crystal	space group	system	theory	remark	result
atomic O on the Ru/Si-terminated CsCl-type RuSi(110) surface	-	O areal density 1.4 nm⁻², minimum-energy site	r2SCAN+rVV10 on rescaled rev-vdW-DF2 geometries	the same calculation in rev-vdW-DF2 missed its lab check on pure metals	E_ads(O) vs. H₂O(g) − H₂(g) (exothermic if < 0) -0.27 eV
gas-phase reaction Ga(iPr)Cl2 → GaCl2 + iPr	-	-	a collision-limit estimate on ωB97M(2)//PBE0-D3(BJ)	not checked against measurements	upper bound on log10(k∞/s⁻¹) at 200 °C -12.4; upper bound on log10(k∞/s⁻¹) at 300 °C -6.8; upper bound on log10(k∞/s⁻¹) at 400 °C -2.9
fluorinated monoclinic HfO2(001), with 7.6 bridging F per nm²	-	etch step HF(g) → F (on 1 Hf) + H (on 1 O) (HF splitting its H-F bond, starting over Hf and O), 1.06 nm² cell	r2SCAN+rVV10	the surface is metastable, as it has a lower form	zero-point energy correction to the reaction energy, from separated reactants to product 0.10 eV
In-Ga-Zn oxide (amorphous, 3:1:1 metal atomic ratio)	-	O atom (neighbours Zn at 1.95 Å (which has 4 O), Zn at 1.98 Å (3 O), Zn at 2.03 Å (4 O), Zn at 2.11 Å (4 O); 2.7 Å from the defect) at an O vacancy holding two H (charge +1; as two H on metals; the missing O was bonded to 1 In and 3 Zn; nearest metals Zn at 2.0 Å, Zn at 2.1 Å, In at 2.2 Å, Zn at 2.8 Å and Zn at 3.3 Å)	r2SCAN	a learned potential made the glass; the structure isn't a minimum in HSE06; this form is never the stable one in HSE06	l = 0 component of the spin population in the atom's PAW augmentation sphere 0.002 electrons; p spin population ρ_p inside the atom's PAW sphere 0.080 electrons
CuAu-ordered Ga₀.₅Al₀.₅As	-	Ba_Ga center, alloy with an ordered atomic arrangement	HSE06	a further charge may be stable; not checked against measurements	highest stable charge state 0.00 e; minimum stable charge q_min -1 e
bare Cu(111) surface	-	surface Cu atom (bonded to 9 Cu, and to 2 Si of the adsorbate; 0.1 Å above the adsorbate-free surface's top heavy atom; one of 2 alike) beside intact adsorbed Si3H8, at a coverage of 1.14/nm²	r2SCAN on r2SCAN+rVV10 geometries	partly dissociated, with a bond stretched by over 18%	ground-state Bader charge of Cu -0.14 e; Cu Bader charge (core-hole state, incl. hole charge) 0.42 e; CLS_max − CLS_min for Cu 2p3/2 over like atoms (initial state) 0.13 eV
gas-phase dissociative electron attachment e⁻ + TiCl(OMe) → TiCl + OCH3⁻	-	-	PBE0-D3(BJ)//ωB97X-D3(BJ)	not checked against measurements	thermodynamic threshold energy at 0 K 3.25 eV
beta-Si₃N₄	P6₃/m, hexagonal	Os_Si center, μ_tot(q = -3) = 1 μB, μ_tot(q = -4) = 2 μB	HISS	one charge is never the lowest (negative U); the spin is unsure; an unsure charge correction; this method missed its lab check	(-4/-3) CTL above the VBM 5.29 eV; (-4/-3) CTL below the CBM 1.34 eV
amorphous SiO₂ with 4.1 OH/nm²	-	reaction O-H* + HfCp(NMe2)3 → O-Hf(C5H5)(NMe2)2* + HNMe2 (HfCp(NMe2)3 = (cyclopentadienyl)tris(dimethylamido)hafnium) at a full inhibitor layer of butyltrihydroxysilane (bound by Si(nBu)(OH)3 + H* → SiC4H11O2* + H2O; 2.8 per nm²), 1.45 nm² supercell	HSE06-D3(BJ)//r2SCAN+rVV10	not checked against measurements; one patch of a glass that a learned potential made; the separated products may be too high; the slab has a lower form	reaction energy to the fully separated products, referenced to the separated reactants -0.20 eV
gas-phase reaction S(NEtMe)2 → SH(NEtMe) + MeN=CHMe	-	-	ωB97M(2)//PBE0-D3(BJ)	not checked against measurements	one-step activation enthalpy at 298 K 380.8 kJ/mol
the gas-phase silylation Rh(acac)3 + SiH4 → Rh(SiH3)(acac)2 + Hacac	-	Hacac: acetylacetone (enol), acac: acetylacetonate	PW6B95-D3(BJ)//ωB97X-D3(BJ)	not checked against measurements; part of the path wasn't followed, so the barrier may be higher	enthalpy of activation at 298 K (singlet pathway, from separated reactants) 115.0 kJ/mol
antifluorite Rh₂P	-	r²SCAN geometry	LAK + Boltzmann transport with a constant relaxation time	the same calculation in r2SCAN missed its lab check on Hall coefficients for a constant mean free path	low-field Hall coefficient R_0 at T = 295 K 1.89 ×10⁻¹⁰ m³/C
the gas-phase reaction Ag(NEtMe) → Ag(NHMe) + C2H4	-	-	transition-state theory on ωB97M-V//PBE0-D3(BJ)	not checked against measurements; the program warned about an electronic state	log10 of the high-pressure-limit unimolecular rate constant k∞ in s⁻¹ at 200 °C -11.5; log10 of the high-pressure-limit unimolecular rate constant k∞ in s⁻¹ at 300 °C -7.2; log10 of the high-pressure-limit unimolecular rate constant k∞ in s⁻¹ at 400 °C -4.1
bare Mo(110) surface	-	C atom (bonded to H, 2 C and Hf; one of 5 alike) of intact adsorbed HfCp(NMe2)3, at a coverage of 0.89/nm²	r2SCAN ΔSCF on r2SCAN+rVV10 geometries	not checked against measurements; the hole is probably overscreened in this small cell; a charge-transfer final state, so the main line may lie higher	core-level C 1s binding-energy shift (relative to C bonded to H, 2 C and Hf in gaseous HfCp(NMe2)3, after adding the adsorbate-free surface's work function) 0.04 eV; final-state (screening) part of the C 1s shift (relative to C bonded to H, 2 C and Hf in gaseous HfCp(NMe2)3, after adding the adsorbate-free surface's work function) -1.69 eV
F on O's site in amorphous InGaZnO4	-	at an O site originally bonded to Zn at 1.96 Å, In at 2.03 Å, In at 2.08 Å, Fermi level at the conduction band minimum, against ½F2 and ½O2	DD-PBE0	a learned potential made the glass; not checked against measurements; one site in one model; the ion has left its site, so it's more like an interstitial near a neutral vacancy; includes a lasting rearrangement of the glass	defect formation energy E^f[X^q] for q = -1 -1.07 eV
I2* cracking to 2 atomic I* on a NiAl(110) slab with an Al/Ni mixed termination	-	-	rev-vdW-DF2	this method missed its lab check; no saddle, as the path falls straight to the products; a reactant or product has no intact minimum	barrier along the proposed path, relative to the gas-phase reactant -2.54 eV
clean Si(001)-(2×1) surface	-	band of the Si-H stretch of SiH3 bonded to C (the higher in wavenumber of 2 such; one mode per cell) at the reacting site after the step SiH4(g) → SiH3* + H* (at the two atoms of one dimer (bare Si and bare C)), cell area 2.4 nm²	r2SCAN+rVV10	not checked against measurements; this method's intensities are noisy on Si and Ge, and weak ones by twofold or more; the structure has an imaginary mode, so may not be a minimum; the product may have lower forms	IR band intensity per simulation cell (electric field along the surface normal) 31 km/mol
SiCl(CH₃)₃* dissociation to Si(CH₃)₃* + Cl* at the (111) surface of nickel	-	-	optB88-vdW//rev-vdW-DF2	the same calculation in rev-vdW-DF2 missed its lab check	activation energy from the adsorbed reactant 0.76 eV; transition-state level on the energy profile, with the gas-phase reactant as zero 0.07 eV
interstitial oxygen in amorphous gallium zinc oxide (Ga:Zn = 1:5)	-	mean over sites, Fermi level at the conduction band minimum, against ½O₂	DD-PBE0	a learned potential made the glass; not checked against measurements, and a related check on crystals missed	defect formation energy E^f[X^q] for q = 0 0.78 eV; defect formation energy E^f[X^q] for q = -2 -2.40 eV
surface decomposition of SiH₃I* to SiH₂I* + H* on the Si termination of TaSi₂(101̄2)	-	-	RPBE//rev-vdW-DF2	not checked against measurements	Δ_rE for separately adsorbed species -0.87 eV
isolated Ir adatom at the A step of stepped Rh(111) (square microfacet)	-	-	transition-state theory on PBEsol	the same calculation in r2SCAN+rVV10 missed its lab check on barriers; the adatom is metastable, as it's lower once it enters or rearranges the surface	intralayer hop rate per path on the terrace, 25 °C 9.9e+07 s⁻¹; intralayer hop rate per path on the terrace, 100 °C 7.5e+08 s⁻¹; intralayer hop rate per path on the terrace, 250 °C 7.4e+09 s⁻¹; intralayer hop rate per path on the terrace, 400 °C 2.7e+10 s⁻¹
gas-phase dissociative ionization e⁻ + n-C3F7OCH3 → n-C3F7 + OCH3⁺ (rearranged) + 2 e⁻	-	parent molecule: heptafluoropropyl methyl ether	PBE0-D3(BJ)//ωB97X-D3(BJ)	-	thermodynamic threshold energy at 0 K 11.35 eV
the aqueous oxidation of the Ge-H bond of Ge(SiH3)F2-H (a cluster model of SiGe) by H2O2	-	3 further explicit waters, etchant at 1 mol/L, multistep oxidation	ωB97M-V/C-PCM//B3LYP-D4	this method missed its lab check; probably too high, as this functional overestimates saddles with a long O-O bond; ωB97M-V's barriers for Ge and SiGe are far above those from measured etch rates	overall free-energy barrier ΔG‡ (25 °C, largest climb from the reactants or any earlier minimum) 131.9 kJ/mol; log10 of the reaction rate per bond in 1/s from the Eyring equation at 25 °C with 1 M etchant -10.3
gaseous Zn(O2CH)2	-	name: bis(formato)zinc	ωB97M-V without VV10//ωB97X-D3(BJ)	-	μ 0.00 D